Simulation summary

amorphous In-Ga-Zn oxide (In:Ga:Zn = 1:1:2), In atom (bonded to 4 O; to 5 O without the defect; 2.13 Å from the defect) at an O vacancy (charge 0; the missing O was bonded to 2 In and 2 Zn; nearest metals Zn at 1.7 Å, In at 2.0 Å, In at 2.1 Å, Zn at 2.4 Å and In at 3.2 Å); r²SCAN (remark: such values missed their lab check, which had only other elements; a learned potential made the glass); ¹¹⁵In quadrupolar coupling constant C_Q: -184 MHz; EFG asymmetry parameter η: 0.10
amorphous InGaZnO4 of low density (4.75 g/cm³), In atom (neighbours O at 2.05, 2.06, 2.19, 2.25 and 2.31 Å; nearest metal In at 3.20 Å; 2.76 Å from the defect) at interstitial H (charge +1; as a hydroxyl; nearest metals In at 2.8 Å, In at 2.8 Å, Ga at 2.8 Å, In at 2.9 Å and Ga at 2.9 Å); HSE06 on r2SCAN geometries (remark: such values missed their lab check, which had only other elements; a learned potential made the glass); ¹¹⁵In quadrupolar coupling constant C_Q: -350 MHz; EFG asymmetry parameter η: 0.62
amorphous multicomponent oxide with In, Ga and Zn cations in a mole ratio of 10:1:1, In atom (bonded to 6 O; 2.61 Å from the defect) at interstitial H (charge -1; as a hydroxyl; nearest metals Zn at 2.5 Å, In at 2.6 Å, In at 2.6 Å, In at 3.0 Å and In at 3.3 Å); r²SCAN (remark: such values missed their lab check, which had only other elements; a learned potential made the glass; it may ionize in a larger cell; metals trap two of the electrons, and in HSE06 such forms are almost never as stable as charge +1); ¹¹⁵In quadrupolar coupling constant C_Q: -147 MHz; EFG asymmetry parameter η: 0.72
amorphous multicomponent oxide with In, Ga and Zn cations in a mole ratio of 4:2:3, In atom (bonded to 4 O; 3.34 Å from the defect) at an O vacancy (charge +2; the missing O was bonded to 2 In and 2 Zn; nearest metals Zn at 2.3 Å, In at 2.5 Å, Zn at 2.6 Å, In at 3.1 Å and In at 3.3 Å); r²SCAN (remark: such values missed their lab check, which had only other elements; a learned potential made the glass); ¹¹⁵In quadrupolar coupling constant C_Q: -337 MHz; EFG asymmetry parameter η: 0.65
amorphous InGaO_x (In/Ga = 3/1), In atom (bonded to 5 O; 3.93 Å from the defect) at an O vacancy holding one H (charge -1; as H on metal; the missing O was bonded to 3 In and 1 Ga; nearest metals Ga at 1.3 Å, In at 1.7 Å, In at 2.6 Å, In at 2.6 Å and In at 3.7 Å); LAK on r2SCAN geometries (remark: such values missed their lab check, which had only other elements; a learned potential made the glass; metals trap two of the electrons, and in HSE06 such forms are almost never as stable as charge +1); ¹¹⁵In quadrupolar coupling constant C_Q: -151 MHz
non-crystalline In2O3, In atom (bonded to 6 O; 2.87 Å from the defect) at an O vacancy holding two H (charge 0; as two H on metals; the missing O was bonded to 4 In; nearest metals In at 2.0 Å, In at 2.2 Å, In at 2.3 Å, In at 2.6 Å and In at 3.7 Å); r²SCAN (remark: such values missed their lab check, which had only other elements; a learned potential made the glass); ¹¹⁵In quadrupolar coupling constant C_Q: 155 MHz; EFG asymmetry parameter η: 0.70
amorphous In-Ga-Zn oxide (In:Ga:Zn = 3:1:1), In atom (neighbours O at 2.13, 2.14, 2.18, 2.22 and 2.29 Å; H at 1.91 Å; nearest metal Zn at 3.09 Å; 1.91 Å from the defect) at an O vacancy holding one H (charge +1; as H on metal; the missing O was bonded to 3 In; nearest metals In at 2.0 Å, In at 2.1 Å, In at 2.2 Å, In at 3.2 Å and Ga at 3.6 Å); r²SCAN (remark: such values missed their lab check, which had only other elements; a learned potential made the glass); ¹¹⁵In quadrupolar coupling constant C_Q: -174 MHz; EFG asymmetry parameter η: 0.43
amorphous multicomponent oxide with In, Ga and Zn cations in a mole ratio of 3:1:2, In atom (bonded to 5 O; to 6 O without the defect; 3.79 Å from the defect) at an O vacancy holding two H (charge +2; as one H on metal and a hydroxyl; the missing O was bonded to 1 In, 1 Ga and 2 Zn; nearest metals Zn at 1.7 Å, Ga at 2.0 Å, Zn at 2.1 Å, In at 3.0 Å and Ga at 3.4 Å); LAK on r2SCAN geometries (remark: such values missed their lab check, which had only other elements; a learned potential made the glass; includes a lasting rearrangement of the glass; the sign means little, as η is near 1); ¹¹⁵In quadrupolar coupling constant C_Q: 194 MHz